Simulation summary

Calculations on hydroxylated monoclinic ZrO<sub>2</sub> (-111) surface with 4.5 bridging OH/nm², after uptake of 0.8 HCl/nm² (simulation cell with a 1.33 nm² cross-section parallel to the surface) with r²SCAN+rVV10 (remark: a rebuilt layer, which a real surface needn't reach) yield a mean atoms-in-molecules (AIM) charge by Bader partitioning for added Cl with Zr coordination number 1 of -0.75 e and a mean Cl-Zr bond length for added chlorine bonded to 1 Zr of 2.619 Å.
With PBEsol on HSE06 geometries, we obtain for Al at the B position in h-BN (No. 194) (at the experimental lattice constants, -1 charge state, spin-1/2, near-Cs symmetry) (remark: this charge is never the stable one) a total spin population on the Al atoms of 0.23 electrons, a total spin population on the B atoms of 0.50 electrons and a total spin population on the N atoms of 0.28 electrons.
Calculations on Re on Cd's site in zinc-blende CdTe (F-43m) (net spin 0 μB at charge +1 and 1 μB at charge 0, in a metastable form at charge 0) with r2SCAN (remark: a lower electronic state was found; such barriers missed their lab check, and real ones can be far lower) yield a classical barrier to electron trapping by the defect in charge state +1, from configuration-coordinate curves of 0.02 eV, an E<sub>b</sub> (Marcus), electron capture, q = +1 of 0.02 eV, a height of the crossing point above the initial-state minimum in the configuration coordinate diagram, hole capture at q = 0 of 0.95 eV and a Marcus barrier for valence-band hole capture by the 0 charge state of 1.01 eV.
With r²SCAN+rVV10, we obtain for the band of the O-H stretch of weakly hydrogen-bonded OH bonded to Si (one mode per cell) at the reacting site after the step O-H* + Si(nPr)(OMe)3 → O-Si(OMe)3* + C3H8 on α-cristobalite SiO2(101) with 4.9 single silanols per nm² (1.6 nm² cell) (remark: the product may have lower forms) an average bond length for the stretching mode of 0.967 Å, a Cartesian IFC between the bonded atoms in the bond direction of 47.7 eV/Å² and a H-bond contact distance between H and O of 2.39 Å.
Calculations on an O atom (bonded to 3 Ga; 3.43 Å from the defect) (the lower in coupling of 2 such) at interstitial H (charge -1; as H on metal; nearest metals Ga at 1.7 Å, Ga at 1.8 Å, Ga at 2.6 Å, Ga at 2.9 Å and Ga at 3.2 Å) in amorphous Ga2O3 with r2SCAN (remark: such values missed their lab check; a learned potential made the glass; usually not the lowest form at this charge) yield a ¹⁷O quadrupolar coupling constant C_Q of 4.04 MHz and an EFG tensor asymmetry of 0.31.
Calculations on the etch step (*Ge)(*GeH)2GeH + HCl(g) → (*GeH)2GeHCl + *GeH (HCl breaking the Ge-Ge back bond) on H-Ge(110) surface with each top Ge atom singly terminated (computational cell spanning 1.36 nm² in the surface plane) with RPBE//r²SCAN+rVV10 (remark: not checked against measurements) yield a reactant adsorption energy (negative if bound) of 0.05 eV and an E(product) − E(separated reactants) of 0.25 eV.
Calculations on Sn(NMe2)4 adsorbed on Si(100)-(2×1), with one F on each dimer atom (coverage 0.85 per nm², reacted: split into SnC6H18N3F (with F from the surface, unbound) and C2H6N (on Si), 1 Sn-N bond opened) with HSE06-D3//r²SCAN+rVV10 (remark: not checked against measurements; other products may be lower) yield an energy change on reactive adsorption of the gas-phase molecule (negative if exothermic) of -1.35 eV.
With HSE06-D3(BJ)//r²SCAN+rVV10, we obtain for a neutral O atom on As's site in adsorbate-free InAs(110) (cell cross-section 1.57 nm² parallel to the surface) (remark: r2SCAN+rVV10 missed its lab check) a ΔE<sub>seg</sub>(L6→L1, the top layer), negative for favourable segregation of -0.84 eV, a ΔE<sub>seg</sub>(L6→L2), negative for favourable segregation of -0.25 eV, a 6th-to-3rd-layer segregation energy, negative when segregation is favoured of 0.06 eV and an energy change on moving the atom from the sixth to the fourth layer of -0.05 eV.
Calculations on the complex formed by Ti at the Hf position and Sc at the Hf position in o-HfO<sub>2</sub> (No. 29) (charge 0, spin 1/2, about C1 symmetry, nucleus: Sc with 7 O at 2.05 to 2.38 Å, part of the defect, 2.38 Å from the atom with the most spin) with PBEsol on HSE06 geometries (remark: a lower, rearranged state exists; the electron may be partly the host's own) yield an integrated spin magnetization in the atom's Voronoi volume of -0.005 electrons.
Calculations on cubic NbN (No. 225) (under (110)[001] shear, all other stress components relaxed) with r2SCAN (remark: in r2SCAN the structure is unstable, or nearly so, even before it's strained; past the peak, where the crystal may have given way) yield a Cauchy shear stress at 49% shear strain of 57.2 GPa.
Calculations on the aqueous cleavage of the Si-O bond of Si(OH)-O at a corner of the cube Si8O12, whose other corners bear H (a cluster model of SiO2) by HF with H3O⁺ (3 further explicit waters, etchant at 1 mol/L, its parts already together, associative path) with PBE0-D3(BJ)/SMD//B3LYP-D4 (remark: this method missed its lab check) yield a reactant-complex free energy at 25 °C, referenced to the free reactants of 27.0 kJ/mol, a G<sub>rel</sub> of the Si–F bond-forming, H-transfer transition state TS1 (25 °C, zero at separated reactants) of 78.2 kJ/mol, a Gibbs energy of the addition intermediate at 25 °C measured from the isolated reactants of 68.8 kJ/mol and a ΔG(separated reactants → product complex) at 25 °C of 8.9 kJ/mol.
With RPBE//rev-vdW-DF2, we obtain for the reaction AlHBr* → AlH* + Br* on Al-terminated D023-ZrAl3(110) (remark: this method puts whole depositions too far uphill) a reaction energy with each species adsorbed separately of -0.03 eV.